First-principles data

## In4Al2N5As (space group Cm), neutral In-on-Al antisite (3-fold site), 36-atom cell, from the pure elements
HSE06 hybrid DFT results
remark: doubtful: it includes the strain energy of another functional's geometry
formation enthalpy: 2.25 eV

## WPt₉In₂ (space group P4/mmm, tetragonal)
r2SCAN meta-GGA results
cell length a: 3.988 Å
unit-cell parameter c: 11.99 Å

## Tl₃OAt (space group P6₃/mmc, hexagonal)
r2SCAN meta-GGA results
E_form: -0.74 eV atom⁻¹

## CsKMnCl₄Br₂ (space group I4̄m2, tetragonal)
PBEsol+DMFT results
largest long-lived d-shell local moment in the paramagnetic state: 3.261 Bohr magnetons
maximum equal-time d-shell moment: 3.472 Bohr magnetons

## TiVN (space group P4/nmm), (100) surface, 4.5 Å film
GGA-PBEsol results
surface energy γ: 2.93 J m-2

## (010)-oriented SnZnGe₂O₆ surface (space group C2/c, monoclinic), 10.2 Å film
HSE06 hybrid DFT results
calculated band-gap energy: 3.11 eV

## CuCr2Te4 (space group I41/amd)
HSE06 hybrid DFT results
D(E) averaged from about 0.4 eV below to about 0.4 eV above E_F: 0.237 states/eV per atom
spin polarization around the Fermi energy: 18.09 %
maximum atom-resolved spin moment: 3.357 Bohr magnetons
lab value: CuCr2Te4 (spinel, Fd-3m): ordered moment = 1.982 μB (for Cr, 298 K, B site)

## (101)-oriented Co₂Al₃ surface (space group I4/mmm, tetragonal), 8.6 Å film
GGA-PBEsol results
surface energy γ: 2.58 J m-2

## Bi₆TeO₁₂ (space group R3̄, rhombohedral), Ge_Bi defect, 8.33% Ge
HSE06 hybrid DFT results
remark: doubtful: the cells may differ in a second way, such as a distortion that only some of them made, so their differences needn't come from the stated change
average distance from the dopant site to its 7 nearest neighbors: 2.454 Å

## Mn₂Ni₅Ge (space group Pbam, orthorhombic)
r2SCAN meta-GGA results
cell length a: 5.031 Å
lattice constant b: 9.985 Å
unit-cell parameter c: 3.703 Å

## (110)-oriented TlCu₃Se₂ surface (space group C2/m, monoclinic), 11.1 Å film
HSE06 hybrid DFT results
electron affinity χ: 2.94 eV

## In₃Ga₄As₇ (space group P1, triclinic)
TPSSh results
calculated largest energy gap near the Fermi level: 0.622 eV
calculated gap between the highest occupied and lowest unoccupied levels: 0.622 eV

## fergusonite LuNbO4 (space group C2/c), (110) surface, 9.3 Å film
r2SCAN meta-GGA results
E_vac − E_VBM: 5.79 eV

## In3Se4, neutral Se vacancy (6-fold site) in a sheet, 28-atom cell, In-rich
SCAN+rVV10 results
remark: doubtful: it includes the strain energy of another functional's geometry
formation enthalpy: 1.11 eV

## Ca₃PdAl₃Ge₂ (space group P31m, trigonal), Si_Ge defect, 1 in 6
PET-OMat-S (machine-learned potential) results
ΔE_sub: 0.34 eV

## (110)-oriented Sc₃VRu₄ surface (space group P4/mmm, tetragonal), 4.4 Å film
GGA-PBEsol results
workfunction: 3.20 eV

## Mg₂SnZnO₄ (space group Pm, monoclinic), Zn_Mg⁰ defect (site 1 of 2), 32-atom cell
HSE06 hybrid DFT results
calculated largest energy gap near the Fermi level: 2.103 eV
calculated gap between the highest occupied and lowest unoccupied levels: 2.103 eV

## LiLaGe2 (space group Pnma), (001) surface, 5.4 Å film
r2SCAN+SOC results
remark: doubtful: it includes the strain energy of another functional's geometry
surface energy γ: 0.96 J m-2

## CaMgAgGa (space group F4̄3m, cubic)
GGA-PBEsol results
min. optical phonon freq. at Γ (imag. as negative): 80.40 1/cm

## (100)-oriented CuIrS₂ surface (space group C2/m, monoclinic), 11.7 Å film
optB86b-vdW results
calculated lowest direct bandgap: 0.517 eV

## Cu₃Al₂InSe₆ (space group C2, monoclinic)
HSE06+D3(BJ) results
m_h* (harmonic average over directions): 0.381 m0
excess enthalpy over a mechanical mixture of P4̄m2 CuAlSe₂ and P4̄m2 CuInSe₂: -8.399 meV per atom

## (112̄0)-oriented BaPdNiZn surface (space group R3m, rhombohedral), 6.5 Å film
N12 results
calculated band-gap energy: 0.00 eV

## (112̄0)-oriented BeHgZn₂S₄ surface (space group R3m, rhombohedral), 9.4 Å film
GGA-PBEsol results
electron affinity χ: 4.09 eV

## Cd4HgS4Te (space group Imm2), (100) surface, 8.5 Å film
HSE06 hybrid DFT results
electron affinity χ: 4.11 eV

## (010)-oriented KLi₂As surface (space group Pmmn, orthorhombic), 9.9 Å film
HSE06 hybrid DFT results
electron affinity χ: 1.84 eV

## Ta₃Mo₂Rh (space group P4/mmm, tetragonal), W_Mo defect, 1 in 8
GGA-PBEsol results
ΔE_sub: 0.23 eV

## Ag7Al (space group I4/mmm), (100) surface, 8.1 Å film
r2SCAN+SOC results
remark: doubtful: it includes the strain energy of another functional's geometry
surface energy γ: 1.05 J m-2

## pyrochlore In₂Ge₂O₇
HSE06 hybrid DFT results
cell length a: 9.724 Å
ρ: 7.034 g/cm³
mean nearest-neighbour distance: 1.942 Å
mean bond length at the In site for 2-fold coordination: 2.105 Å

## (010)-oriented MoInO₄ surface (space group Cmmm, orthorhombic), 6.8 Å film
vdW-DF-C09 results
calculated band-gap energy: 0.00 eV

## MnFe2Al3 (space group P4/mmm)
rev-vdW-DF2 results
net spin moment: 0.51 μ_B/atom

## CaRhGe₂ (space group C2/m, monoclinic), Va_Rh⁰ defect, 32-atom cell
r2SCAN meta-GGA results
D(E) averaged from about 0.4 eV below to about 0.4 eV above E_F: 0.445 states/eV per atom

## HfZrTa₂Ge₂ (space group I4mm, tetragonal)
rev-vdW-DF2 results
D(E) averaged from about 0.4 eV below to about 0.4 eV above E_F: 0.496 states/eV per atom